First-principles data

* dimethylaminosilane on a bare ZrN(100) slab, molecular adsorbate, areal density 0.73 nm⁻²: vdW-DF2 (remark: the same calculation in r2SCAN+rVV10 missed its lab check) electronic adsorption energy ΔE_ads, exothermic negative -1.21 eV
* amorphous indium gallium oxide with an atomic In:Ga ratio of 1:1, O atom (bonded to 1 In and 2 Ga; 3.97 Å from the defect) at interstitial H (charge -1; as H on metal; nearest metals In at 1.8 Å, In at 2.2 Å, In at 2.5 Å, Ga at 3.0 Å and Ga at 3.2 Å): DFT (r2SCAN) (remark: such values missed their lab check; a learned potential made the glass; usually not the lowest form at this charge) ¹⁷O QCC (C_Q) 4.12 MHz, quadrupolar asymmetry parameter η_Q 0.44
* wurtzite gallium nitride (P6₃mc, No. 186), Li substituting for Ga adjacent to As substituting for N, charge +1, spin 1/2, about C1 symmetry, nucleus: As with 1 N at 2.01 Å, 1 Li at 2.32 Å and 2 Ga at 2.41 to 2.46 Å, part of the defect and with the most spin: hybrid DFT (HSE06) (remark: a lower, rearranged state exists; the isotropic part lacks core polarization; in a test radical the isotropic part was over 25% off the all-electron value) ⁷⁵As principal hyperfine coupling constant of smallest magnitude 127 MHz, principal HFCC A(⁷⁵As), intermediate in magnitude 137 MHz, ⁷⁵As principal hyperfine coupling constant of largest magnitude 619 MHz
* 4H-SiC (P63mc), Si on C's site next to vanadium (V, which isn't a vacancy) on Si's site, 4H polytype, charge 0, spin 1/2, on the quasi-cubic site of C and the quasi-cubic site of Si, about C1 symmetry, nucleus: C with 3 Si at 1.85 to 1.86 Å and 1 V at 1.97 Å, 1.97 Å from the atom with the most spin: r2SCAN on HSE06 geometries (remark: in a test radical the isotropic part was over 25% off the all-electron value) isotropic ¹³C hyperfine coupling constant -10.6 MHz, ¹³C anisotropic hyperfine parameter b (A∥ = a + 2b) 2.50 MHz
* amorphous gallium zinc oxide with an atomic Ga:Zn ratio of 5:1, O atom (bonded to 3 Ga; to 3 Ga and 1 Zn without the defect; 2.64 Å from the defect) at interstitial H (charge +1; as a hydroxyl; nearest metals Ga at 2.3 Å, Ga at 2.5 Å, Zn at 2.6 Å, Ga at 2.6 Å and Zn at 3.1 Å): DFT (r2SCAN) (remark: such values missed their lab check; a learned potential made the glass) ¹⁷O QCC (C_Q) 3.69 MHz, quadrupolar asymmetry parameter η_Q 0.61
* amorphous gallium zinc oxide with an atomic Ga:Zn ratio of 1:5, metal atom (of those within 4 Å) whose 1s level changes most at interstitial H (charge +1): HSE06 on r2SCAN geometries (remark: such values missed their lab check; a learned potential made the glass; some sites include a lasting rearrangement of the glass) largest magnitude of the ⁷¹Ga quadrupole coupling constant C_Q over 6 sites where the metal is Ga 24.1 MHz, std. dev. (1σ) of abs(C_Q) for ⁷¹Ga over 6 sites where the atom is Ga 3.1 MHz
* monoclinic hafnium oxide (P2₁/c, No. 14), Rh substituting for Hf, charge -2, spin 1/2, about C1 symmetry, nucleus: O with 3 Hf at 2.10 to 2.21 Å and 1 Rh at 2.18 Å, 2.18 Å from the atom with the most spin: hybrid DFT (HSE06) p-orbital spin population in the atom's PAW sphere 0.006 electrons
* baddeleyite (zirconia), Tc substituting for Zr, spin-polarized, total moment 2 μB at charge state -1 and 1 μB at charge state -2: DFT (r2SCAN) (remark: the spin is unsure; this method missed its lab check) (-1/-2) CTL above the VBM 3.98 eV, (-1/-2) CTL below the CBM 0.18 eV
* activated complex through which RhF₆ and TiCl₄ exchange ligands in the gas phase to form RhClF₅ and TiCl₃F, spin quartet: ωB97X-D3(BJ) modulus of the imaginary frequency ω‡ 64 1/cm, length of the additional F-Ti bond between the two reactants 2.34 Å, F-Ti Mayer bond order (extra bond between the reactants) 0.18, overall charge on the first reactant's atoms by Hirshfeld (stockholder) partitioning -0.08 e, spin density summed over the first reactant's atoms 2.00
* a single N adatom on bare NiSi(010), in the setting Pnma, whose b is the shortest axis: r2SCAN+rVV10 (remark: probably depends on the cell's size; the thin slab distorts; the surface is metastable, as it has a lower form) d_min(adatom–Si) at the saddle point of the lowest-energy hopping path 1.72 Å, elevation above the unadsorbed surface's outermost atom at the activated state of the easiest hop 0.80 Å, q_Bader at the saddle point of the easiest hop -1.56 e, adatom local spin magnetic moment, magnitude, by Hirshfeld analysis at the saddle of the minimum-barrier hop 0.00 μB
* a shorted capacitor of wurtzite Al0.67Sc0.33N (0001) between Mo(110) electrodes, 8 cation planes thick, ordered alloy with zigzag chains of the rarer cation, bcc Mo strained to fit the film, single domain, with Y in place of all the outermost cations at its top interface, polarized away from the top interface: LDA on r2SCAN+rVV10 geometries (remark: not checked against measurements; carriers spilled into the film in r2SCAN+rVV10, so barriers and fields reflect a pinned band edge, not the interface) out-of-plane electric field E_film (negative if opposed to the polarization P) 9.8 MV/cm
* diffusion of Se along the fcc Ag Σ5 (210)[001] symmetric tilt GB: DFT-PBEsol (remark: the same calculation in r2SCAN missed its lab check) energy of the Se–vacancy complex on Ag sites above the most stable Se configuration there 0.17 eV